Calculated properties

(CH3)2NNH2 adsorbed on Ru(0001) precovered with 1.3 hfac per nm², 1.59 nm² cell, hfac: hexafluoroacetylacetonate by optB88-vdW//rev-vdW-DF2 (remark: the same calculation in rev-vdW-DF2 missed its lab check on clean surfaces) -> adsorption energy, with more negative values meaning stronger binding -2.52 eV